Computed values

Within transition-state theory on rev-vdW-DF2//r2SCAN+rVV10, the reaction [C5H4N]* + Ru(chd)(CO)3 → [C5H4N]Ru(chd)(CO)2* + CO (Ru(chd)(CO)3 = tricarbonyl(1,3-cyclohexadiene)ruthenium) at a full inhibitor layer of pyridine (bound by pyridine → C5H4N* + ½ H2; 4.5 per nm²) on clean TiN(100) surface (A = 1.78 nm², P = 10 Pa) (remark: not checked against measurements; from a constrained structure, not a true saddle; its electronic state is in doubt; with estimated vibrations) is found to have a log10 of the rate constant of the reaction from the adsorbed state in s⁻¹ (250 °C) of -51.3.

interstitial O at the coincidence interface of Si-terminated CoSi2(111) with bcc Ta(110) (most stable interstitial site, one solute atom per 1.22 nm², matched at 5:8 surface cells, rotated by 24.7°, Ta strained by 0.5% and -1.5%) was studied in r2SCAN (remark: not checked against measurements; an idealized interface, with no sites tried inside the Ta), where its segregation energy from an interstitial site in bulk CoSi2 (negative if bound) equals -2.86 eV.

Within r2SCAN with a full core hole, an O atom (of a hydroxyl; neighbours Zn at 2.14 Å (which has 5 O), In at 2.18 Å (6 O), In at 2.37 Å (6 O); H at 0.967 Å; 0.97 Å from the defect) at interstitial H (charge +1; as a hydroxyl; nearest metals Zn at 2.5 Å, Zn at 2.6 Å, In at 2.7 Å, In at 2.8 Å and Ga at 2.9 Å) in amorphous InGaZnO_x (In/Ga/Zn molar ratio 1/1/2) (remark: such values missed their lab check; a learned potential made the glass; includes a lasting rearrangement of the glass) is found to have a shift of the onset of the O K-edge absorption (relative to the same atom without the defect) of 1.64 eV and a shift of the centroid of the O K-edge absorption (relative to the same atom without the defect) of 1.04 eV.

AlMe2Cl on clean RuO<sub>2</sub>(110) (coverage 0.85 per nm², reacted: split into AlCH3Cl (on O and Ru) and CH3 (on O), 1 Al-C bond opened) was studied in vdW-DF2 (remark: the same calculation in r2SCAN+rVV10 missed its lab check; counts from the monomer, though the vapour can be largely dimers; other products may be lower), where its reactive adsorption energy from the gas (negative if exothermic) equals -3.56 eV.

Within LAK on r2SCAN geometries, an In atom (bonded to 4 O; to 5 O without the defect; 2.65 Å from the defect) at an O vacancy holding one H (charge +1; as H on metal; the missing O was bonded to 2 In, 1 Ga and 1 Zn; nearest metals Zn at 2.1 Å, Ga at 2.2 Å, In at 2.6 Å, In at 2.7 Å and Ga at 3.3 Å) in low-density a-InGaZnO<sub>4</sub> (ρ = 4.75 g/cm³) (remark: such values missed their lab check, which had only other elements; a learned potential made the glass) is found to have a quadrupole coupling C_Q of ¹¹⁵In of 397 MHz.

Within r2SCAN, La<sub>4</sub>C<sub>2</sub>Cl<sub>5</sub> (Immm) (r2SCAN-optimized geometry with lattice parameters a < b < c) (remark: without dispersion, so weakly bound layers or chains may lie too far apart) is found to have a ballistic conductance per area (across the (111) plane) of 0.187 ×10¹⁵ S/m².

Within rev-vdW-DF2//r2SCAN+rVV10, the reaction [C4H12NSi]* + Zr(NMe2)4 → NMe2* + [C4H12NSi]Zr(NMe2)3* (Zr(NMe2)4 = tetrakis(dimethylamido)zirconium) at a full inhibitor layer of bis(dimethylamino)dimethylsilane (bound by SiMe2(NMe2)2 → SiC4H12N* + C2H6N*; 1.3 per nm²) on clean W(110) (lateral cell area: 1.48 nm²) (remark: not checked against measurements; from a constrained structure, not a true saddle) is found to have a transition-state energy (relative to the separated reactants) of 2.40 eV and an activation barrier (from the adsorbed state) of 3.06 eV.

substitutional Ru on one Si site 6.1 Å below the Si-terminated CoSi<sub>2</sub>(111) surface was studied in r2SCAN+rVV10 on rescaled rev-vdW-DF2 geometries (remark: the same calculation in rev-vdW-DF2 missed its lab check on pure metals; the thin clean slab is slightly more stable with its upper planes slid), where its substitution energy (Ru taken from solid Ru, Si returned to solid Si) equals 0.43 eV.

A Si vacancy defect in α-quartz SiO<sub>2</sub> (P3<sub>2</sub>21) (charge -1, spin 1/2, about C1 symmetry, nucleus: Si with 4 O at 1.61 to 1.64 Å, 3.68 Å from the atom with the most spin) was studied in r2SCAN on HSE06 geometries (remark: this charge is never the stable one; the isotropic part lacks core polarization), where its isotropic ²⁹Si hyperfine coupling a equals 1.13 MHz and its axial ²⁹Si hyperfine coupling b (A∥ = a + 2b) equals 0.37 MHz.

Within harmonic transition-state theory on rev-vdW-DF2, the reaction Ru(CH2CHCH2)* + O* → Ru(CH2CCH2)* + OH* on Ru(0001) (remark: this method missed its lab check on barriers) is found to have a log10 of the forward rate constant in s⁻¹ (200 °C, per site at unit coverages) of -5.1, a log10 of the forward rate constant in s⁻¹ (300 °C, per site at unit coverages) of -2.1, a log10 of the forward rate constant in s⁻¹ (400 °C, per site at unit coverages) of 0.0 and a log10 of the backward rate constant in s⁻¹ (300 °C, per site at unit coverages) of 3.1.

the gas-phase reaction Sn(iPr)4 → SnH(iPr)3 + propene was studied in transition-state theory on ωB97M(2)//PBE0-D3(BJ) (remark: not checked against measurements), where its log10 of the high-pressure rate constant in s⁻¹ (200 °C) equals -22.1, its log10 of the high-pressure rate constant in s⁻¹ (300 °C) equals -15.9 and its log10 of the high-pressure rate constant in s⁻¹ (400 °C) equals -11.5.

Within HSE06 + transition-state theory with r2SCAN prefactors, O vacancy in amorphous In–Ga–Zn–O with a cation ratio In:Ga:Zn of 2:3:1 (number of atoms: 174, sample index: 2) (remark: a learned potential made the glass; not checked against measurements; corrected for the glass's own relaxation) is found to have an activation energy of the defect's diffusivity (charge +2, 100 to 400 °C) of 1.84 eV and a log10 of the diffusivity's Arrhenius prefactor in cm²/s (charge +2, 100 to 400 °C) of -1.8.

A surface N atom (bonded to 2 H and Si, and to Hf of the adsorbate; 0.1 Å below the adsorbate-free surface's top heavy atom) beside the adsorbed product of the step N-H* + Hf(NEtMe)4 → N-Hf(NEtMe)3* + HNEtMe on Si(100)-(2×1), with one NH2 and one H on each dimer, and every NH2 on the same side of the row (coverage 0.85 per nm²) was studied in PBEsol ΔSCF on r2SCAN+rVV10 geometries (remark: its lab check passed, but had no case like this; the product may have lower forms), where its core-level N 1s binding energy (from the vacuum level of the adsorbate-free surface, calibrated to one measured line) equals 402.94 eV.

Within r2SCAN+rVV10 with HSE06 band edges, Mo in an interstitial position in monoclinic As<sub>2</sub>Se<sub>3</sub> (P2<sub>1</sub>/c) (dopant-favourable growth limit, μ_Mo − μ_Mo(elemental) = -1.8 eV) (remark: a lower state may be missing; not checked against measurements) is found to have a formation energy with Fermi level at valence band top (charge -3) of 8.02 eV, a formation energy with Fermi level at valence band top (charge -4) of 10.80 eV and a formation energy with Fermi level in mid gap of 3.02 eV.

the reaction CNH2* → CNH* + H* on Ir(111) was studied in harmonic transition-state theory on optB88-vdW//rev-vdW-DF2 (remark: the same calculation in rev-vdW-DF2 missed its lab check on barriers), where its log10 of the forward rate constant in s⁻¹ (200 °C) equals -1.4, its log10 of the forward rate constant in s⁻¹ (300 °C) equals 1.0, its log10 of the forward rate constant in s⁻¹ (400 °C) equals 2.6 and its log10 of the backward rate constant in s⁻¹ (300 °C, per site at unit coverages) equals 2.1.

Within HSE06, tetragonal (P42/nmc) Hf0.5Zr0.5O2 with Al on 6.25% of the cation sites, Ce on 3.12% of the cation sites and compensating vacancies on 1.56% of the O sites (stress-free, one quasi-random Zr15Hf14Al2CeO63 cell) (remark: the same calculation in r2SCAN+rVV10 missed its lab check; the tetragonal cell is distorted, and is tetragonal only on average; the cell is held, and may deform if free) is found to have a mean static permittivity (at fixed strain) of 35.4, a lowest principal static permittivity (at fixed strain) of 20.2, a middle principal static permittivity (at fixed strain) of 41.7 and a highest principal static permittivity (at fixed strain) of 44.5.

A Mo-on-Y substitution in bixbyite Y<sub>2</sub>O<sub>3</sub> (Wyckoff 8a site, 6-fold coordinated by O, mean neighbour distance 2.28 Å) was studied in HSE06 (remark: less sure for a partly filled d or f shell; the carriers may be the host's own; a charge may not be stable; the host's gap may be too narrow), where its transition level above valence band (0/-1) equals 5.53 eV and its transition level below conduction band (0/-1) equals 0.12 eV.

bare AlN(10-10) following hydrogen adsorption, 19.4 × 10¹⁴ cm⁻² H added (lateral cell area of 0.93 nm²) was studied in r2SCAN+rVV10 (remark: a rebuilt layer, which a real surface needn't reach; from a provisional projection), where its mean ICOHP of the intact back bonds to Al before the modification (surface N bonded to 1 H of the added atoms) equals -6.42 eV and its mean ICOHP of the intact back bonds to Al after the modification (surface N bonded to 1 H of the added atoms) equals -5.50 eV.

the gas-phase ion-pair formation e⁻ + Ir(C5Me5)(cod) → Ir(cod)⁺ + C5Me5⁻ + e⁻ (cod: 1,5-cyclooctadiene) was studied in r2SCAN-D4//ωB97X-D3(BJ) (remark: not checked against measurements), where its thermochemical threshold energy at 0 K equals 9.44 eV.

An O atom (bonded to 1 In and 2 Ga; 3.97 Å from the defect) at interstitial H (charge -1; as H on metal; nearest metals Zn at 1.7 Å, Ga at 1.7 Å, Ga at 3.1 Å, Ga at 3.4 Å and Zn at 3.5 Å) in amorphous In-Ga-Zn oxide (In:Ga:Zn = 2:2:1) was studied in LAK on r2SCAN geometries (remark: such values missed their lab check; a learned potential made the glass; usually not the lowest form at this charge), where its quadrupole coupling C_Q of ¹⁷O equals 5.10 MHz.

TaCl<sub>5</sub> on fluorinated monoclinic HfO<sub>2</sub>(-111) with 18.3 F/nm² (undissociated, 0.76 molecules/nm²) was studied in HSE06-D3//r2SCAN+rVV10 (remark: not checked against measurements; partly dissociated, with a bond stretched by over 18%; the surface is metastable, as it has a lower form; a bond of the surface opens), where its adsorption energy (negative if bound) equals -1.39 eV.

H atom transfer from adsorbed CH<sub>3</sub>CH<sub>2</sub>CH<sub>3</sub> to the Si-terminated (112) surface of tetragonal MoSi<sub>2</sub>, leaving CH<sub>3</sub>CH<sub>2</sub>CH<sub>2</sub>* was studied in harmonic transition-state theory on rev-vdW-DF2 (remark: this method missed its lab check on barriers), where its log10 of the forward rate constant in s⁻¹ (200 °C) equals -1.9, its log10 of the forward rate constant in s⁻¹ (300 °C) equals 0.5, its log10 of the forward rate constant in s⁻¹ (400 °C) equals 2.2, its log10 of the backward rate constant in s⁻¹ (300 °C, per site at unit coverages) equals -5.2 and its log10 of the reaction probability per collision from the gas (300 °C) equals -12.0.

the gas-phase dissociative ionization e⁻ + CrCp → Cr + Cp⁺ + 2 e⁻ was studied in PBE0-D3(BJ)//ωB97X-D3(BJ) (remark: not checked against measurements), where its thermochemical threshold energy at 0 K equals 10.51 eV.

Within PBEsol, InP (F-43m) (in tension along [100], other stresses relaxed) is found to have a true tensile stress (at 30% tensile strain) of 17.9 GPa, a true tensile stress (at 32.5% tensile strain) of 18.1 GPa and a true tensile stress (at 35% tensile strain) of 17.7 GPa.

the reaction cyclo[CH2CH2CH2CH2CHCH]* → cyclo[CH2CH2CH2CHCHCH]* + H* on Si-terminated Mo5Si3(110) was studied in optB88-vdW//rev-vdW-DF2 (remark: not checked against measurements), where its reaction energy (each species adsorbed separately) equals 0.22 eV.

the O-site N dopant in a-Ga<sub>2</sub>O<sub>3</sub> (at an O site with original Ga–O bond lengths of 1.90, 1.90 and 1.98 Å) was studied in r2SCAN (remark: a learned potential made the glass; not checked against measurements, and a related check on crystals missed; the RPA puts such levels lower in energy; one site in one model), where its transition level below conduction band (+1/-1) equals 1.79 eV.

Within r2SCAN+rVV10, a zero-bias junction of w-Ga<sub>0.67</sub>Sc<sub>0.33</sub>N(0001) with N-terminated TaN(111) on both sides (t<sub>FE</sub> = 8 cation layers, ordered alloy (minority-cation zigzag chains), B1-TaN strained to match the FE, single domain, abrupt electrode/FE interfaces) (remark: not checked against measurements; the electrode is strained by up to 6.5%; an electrode reconstructed) is found to have an out-of-plane polarization in the film's middle as a share of the bulk's of 100 %.

Within r2SCAN ΔSCF on HSE06 geometries, a Si atom (bonded to 4 Si at 2.38 to 2.60 Å; 1.9 Å from the defect's centre; 4.1 Å into the Si from the interface) at a Si vacancy (charge 0; 5.1 Å into the Si from the interface) in a stack of Si<sub>4</sub>O<sub>5</sub>N<sub>2</sub> on (001)-oriented Si (remark: atoms' shifts narrowly missed their lab check; one small model of the interface; the frozen core made Si's shifts 12% too large in test molecules) is found to have a core-level Si 2p binding-energy shift (relative to the mean line inside the Si without the defect) of 0.08 eV.

Within DD-RSH-CAM, an Au-on-Zn substitution in zinc tin oxide (Zn<sub>2</sub>SnO<sub>4</sub>) (P4<sub>1</sub>22) (at the 4c position, 4 × O at ⟨d⟩ = 1.99 Å) is found to have a distance from the Au atom to its nearest neighbour, O (charge -1) of 2.00 Å and a displacement of the Au atom from the lattice site (charge -1) of 0.73 Å.

the reaction CH2CH* → C2H2* + H* on Cu(111) was studied in optB88-vdW//rev-vdW-DF2 (remark: the same calculation in rev-vdW-DF2 missed its lab check), where its activation barrier from the adsorbed reactant equals 0.96 eV.

the oxidative addition CuI(g) + SiH<sub>2</sub>Cl<sub>2</sub>(g) → CuH(SiHCl<sub>2</sub>)I(g) was studied in ωB97X-D3(BJ) (remark: a species has a lower, rearranged form; a species is a high-lying triplet, not what would really form), where its reaction entropy at 298 K and 1 bar equals -111.1 J/(mol K) and its zero-point contribution to the reaction enthalpy equals -8.0 kJ/mol.

wurtzite Al0.67Sc0.33N with Ga on 8.33% of the cation sites ((0001) film at +3% biaxial strain, one quasi-random Al28Sc16Ga4N48 cell, single domain) was studied in LDA (remark: the same calculation in r2SCAN+rVV10 missed its lab check), where its piezoelectric constant d33,f of a clamped film (along its normal) equals 34.05 pm/V.